Calculations on Ga3Ir4La2Ti (space group P-4m2, tetragonal) with DFT-r2SCAN (remark: metallic, and in good metals electrons carry most of the heat) yield a Pugh's ductility index (B/G) of 3.68, a longitudinal wave speed cL of 4.12 km/s, a transverse sound velocity of 1.84 km/s, a Debye-averaged speed of sound of 2.08 km/s, a ΘD of 231 K and a minimum phonon thermal conductivity of 0.61 W m⁻¹ K⁻¹.
Calculations on GaPd8Te2 (space group C2/m, monoclinic) with DFT-r2SCAN yield an unscreened Drude ħω_p of 3.67 eV, a minimum Drude plasma frequency over polarization directions of 3.19 eV, a negative of the ratio of the real to the imaginary part of the permittivity at 633 nm of 0.15, a fraction of incident sunlight absorbed by an opaque specimen of 41 %, a VLT (10 nm film) of 28 % and a width of the energy range where the principal components of Re ε differ in sign of 0.00 eV.